Calculated properties

Q: What does DD-PBE0 on r2SCAN geometries give for molybdenum interstitial in amorphous TeO2 (average of the lowest-energy sites of the cells) (remark: not checked against measurements; a learned potential made the glass)?
A: The transition level above valence band (+6/+5) is 1.65 eV and the transition level above valence band (+5/+3) is 2.11 eV.

Task: estimate the dielectric-dependent range-separated hybrid r2SCAN result for Ta_Hf defect in a free-standing 1T-HfS2 monolayer (remark: depends on the cell's size; such values missed their lab check).
Answer: transition level above valence band (0/-1) 2.47 eV, transition level below conduction band (0/-1) 0.59 eV and transition level relative to the vacuum level (0/-1) -5.03 eV

Q: What does HSE06 give for Pt on Ge's site in α-quartz GeO2 (P3121) (remark: spin-orbit coupling matters here, and is left out; less sure for a partly filled d or f shell; the host's gap may be too narrow)?
A: The transition level above valence band (-1/-2) is 5.02 eV and the transition level below conduction band (-1/-2) is 0.56 eV.

Q: What does HSE06 give for Co at an interstitial site (Co(i)) in Ge4Se3S (P-1, triclinic) (ordered phase of the alloy) (remark: a lower state may be missing; less sure for a partly filled d or f shell; a charge may not be stable; this method missed its lab check)?
A: The transition level above valence band (+2/+1) is 0.29 eV, the transition level below conduction band (+2/+1) is 1.17 eV, the transition level above valence band (+1/0) is 1.11 eV, the transition level below conduction band (+1/0) is 0.36 eV, the transition level above valence band (0/-1) is 1.25 eV and the transition level below conduction band (0/-1) is 0.22 eV.

Q: What does DD-r2SCAN give for a pair made of Lu replacing Hf and Lu replacing Hf (Lu(Hf)–Lu(Hf)) in monoclinic hafnium oxide (M_tot = 1 μ_B at q = -1, M_tot = 0 μ_B at q = -2, metastable state at q = -2) (remark: one charge is never the lowest (negative U); the pair isn't bound at some charges)?
A: The transition level above valence band (-1/-2) is 1.43 eV and the transition level below conduction band (-1/-2) is 5.15 eV.

Q: What does r²SCAN give for a pair made of the Te vacancy and the Zn vacancy (V(Te)–V(Zn)) in sphalerite zinc telluride (energetically preferred configuration in each charge state) (remark: not checked against measurements)?
A: The transition level above valence band (0/-2) is 1.27 eV, the pressure coefficient of the transition level's height above the valence band (0/-2) is -111 meV/GPa and the pressure coefficient of the transition level's depth below the conduction band (0/-2) is 212 meV/GPa.

Q: What does HSE06 give for a pair made of Sc replacing Si and vanadium replacing Si in 4H-silicon carbide (P6_3mc, hexagonal) (Si_k–Si_k site pair, M(q = +1) = 1 μ_B, M(q = 0) = 0 μ_B, with the q = 0 state metastable)?
A: The transition level above valence band (+1/0) is 0.09 eV and the transition level below conduction band (+1/0) is 3.05 eV.

Q: What does DD-r2SCAN give for a vacancy of Si next to interstitial H in beta-Si3N4 (P63/m) (net spin 0 μB at charge +1 and 1 μB at charge 0, in a metastable form at charge 0) (remark: the same atoms are lower as another defect)?
A: The transition level above valence band (+1/0) is 2.02 eV and the transition level below conduction band (+1/0) is 4.93 eV.

Task: estimate the rev-vdW-DF2 result for an adatom of Cl on the S face on free-standing monolayer MoSSe (Janus 2H) (remark: such values missed their lab check).
Answer: transition level above valence band (+1/0) 0.34 eV, transition level below conduction band (+1/0) 1.28 eV, transition level relative to the vacuum level (+1/0) -5.53 eV, transition level above valence band (0/-1) 1.10 eV, transition level below conduction band (0/-1) 0.51 eV and transition level relative to the vacuum level (0/-1) -4.76 eV

Task: estimate the r²SCAN result for oxygen interstitial (O_i) in a-In-Ga-Zn-O with In:Ga:Zn = 5:1:6 (at a site where it rests at charge 0 as a peroxide ion, with O bonded to Ga at 1.88 Å, In at 2.37 Å, and O bonded to Zn at 2.01 Å, Zn at 2.12 Å, In at 2.36 Å) (remark: a learned potential made the glass; not checked against measurements, and a related check on crystals missed; one site in one model; includes a lasting rearrangement of the glass).
Answer: transition level above valence band (0/-2) 0.28 eV

Task: estimate the DD-RSH-CAM result for Cd replacing Al (Cd(Al)) in Al3InAs4 (P-43m, cubic) (ordered phase of the alloy) (remark: may be too deep; this method missed its lab check).
Answer: transition level above valence band (0/-1) 0.39 eV and transition level below conduction band (0/-1) 1.86 eV

Q: What does rev-vdW-DF2 give for Re on Sn's site in free-standing monolayer 1T-SnS2 (remark: such values missed their lab check)?
A: The transition level above valence band (0/-1) is 1.19 eV, the transition level below conduction band (0/-1) is 0.29 eV, the transition level relative to the vacuum level (0/-1) is -5.76 eV, the transition level above valence band (-1/-2) is 1.92 eV, the transition level below conduction band (-1/-2) is -0.44 eV and the transition level relative to the vacuum level (-1/-2) is -5.02 eV.

Q: What does HSE06 give for a pair made of a Ga-on-As antisite and Li at an interstitial site (Ga(As)–Li(i)) in ZB gallium arsenide (energetically preferred configuration in each charge state) (remark: the spin is unsure)?
A: The transition level above valence band (+1/0) is 0.18 eV, the pressure coefficient of the transition level's height above the valence band (+1/0) is -28 meV/GPa and the pressure coefficient of the transition level's depth below the conduction band (+1/0) is 145 meV/GPa.

Task: estimate the HISS result for Mg on Hf's site next to interstitial H in HfZrO4 (Pc) (net spin 1 μB at charge 0 and 0 μB at charge -1, in a metastable form at charge -1) (remark: one charge is never the lowest (negative U); this method missed its lab check).
Answer: transition level above valence band (0/-1) 1.54 eV and transition level below conduction band (0/-1) 4.95 eV

Q: What does HSE06 give for a pair made of Sn replacing Ga and the In vacancy (Sn(Ga)–V(In)) in IGZO (P2/m, monoclinic) (cation-ordered model, 6-fold O-coordinated In site, mean neighbour distance 2.19 Å, spin moment 1 μB at charge -1 and 0 μB at charge -2) (remark: the same atoms are lower as another defect)?
A: The transition level above valence band (-1/-2) is 1.22 eV and the transition level below conduction band (-1/-2) is 1.80 eV.

Task: estimate the r²SCAN result for Fe replacing Ti (Fe(Ti)) in anatase titanium dioxide (net spin moment: 3 μB for charge +1, 4 μB for charge 0) (remark: the same atoms are lower as another defect; the host itself traps this carrier about as well; this method missed its lab check).
Answer: transition level above valence band (+1/0) 0.91 eV and transition level below conduction band (+1/0) 1.62 eV

Task: estimate the r²SCAN result for a pair made of a C interstitial and H at an interstitial site (C(i)–H(i)) in cubic diamond (carbon) (net spin moment: 0 μB for charge +1, 1 μB for charge 0) (remark: this method missed its lab check).
Answer: transition level above valence band (+1/0) 0.58 eV and transition level below conduction band (+1/0) 3.77 eV

Q: What does DD-r2SCAN give for a pair made of Cu replacing Zn and H at an interstitial site (Cu(Zn)–H(i)) in B4 zinc oxide (net spin moment: 1 μB for charge +1, 0 μB for charge 0)?
A: The transition level above valence band (+1/0) is 2.31 eV and the transition level below conduction band (+1/0) is 1.04 eV.

Task: estimate the r2SCAN+rVV10 result for an adatom of Ag on free-standing monolayer InSe (remark: such values missed their lab check).
Answer: transition level above valence band (+1/0) 1.54 eV, transition level below conduction band (+1/0) 0.54 eV, transition level relative to the vacuum level (+1/0) -4.73 eV, transition level above valence band (0/-1) 2.14 eV, transition level below conduction band (0/-1) -0.07 eV and transition level relative to the vacuum level (0/-1) -4.12 eV

Q: What does HSE06 give for interstitial O in amorphous In-Zn oxide (In:Zn = 1:3) (at a site where it rests at charge 0 as a peroxide ion, with O bonded to Zn at 1.98 Å, Zn at 2.00 Å, and O bonded to Zn at 1.99 Å, In at 2.14 Å) (remark: a learned potential made the glass; not checked against measurements, and a related check on crystals missed; one site in one model; includes a lasting rearrangement of the glass)?
A: The transition level above valence band (0/-2) is 1.60 eV.

Q: What does DD-RSH-CAM give for Pt replacing Al (Pt(Al)) in Al3InP4 (P-43m, cubic) (ordered phase of the alloy) (remark: spin-orbit coupling matters here, and is left out; less sure for a partly filled d or f shell)?
A: The transition level above valence band (+1/0) is 0.75 eV, the transition level below conduction band (+1/0) is 1.79 eV, the transition level above valence band (0/-1) is 1.32 eV, the transition level below conduction band (0/-1) is 1.23 eV, the transition level above valence band (-1/-2) is 2.03 eV and the transition level below conduction band (-1/-2) is 0.52 eV.

Q: What does DD-RSH-CAM give for Sc replacing Mg (Sc(Mg)) in Zn7MgSe8 (F-43m, cubic) (ordered phase of the alloy) (remark: less sure for a partly filled d or f shell; this method missed its lab check)?
A: The transition level above valence band (+1/0) is 3.03 eV and the transition level below conduction band (+1/0) is 0.17 eV.

Task: estimate the r2SCAN with HSE06 band edges result for Fe on Mg's site in MgZnO2 (Pmc21) (an ordered alloy) (remark: less sure for a partly filled d or f shell; the host's gap may be too narrow; this method missed its lab check).
Answer: transition level above valence band (+1/0) 3.30 eV and transition level below conduction band (+1/0) 0.56 eV

Task: estimate the HISS result for a pair made of Sc replacing Ga and a N interstitial (Sc(Ga)–N(i)) in wurtzite gallium nitride (P6_3mc, hexagonal) (net spin moment: 2 μB for charge +1, 1 μB for charge 0) (remark: this method missed its lab check).
Answer: transition level above valence band (+1/0) 1.75 eV and transition level below conduction band (+1/0) 2.31 eV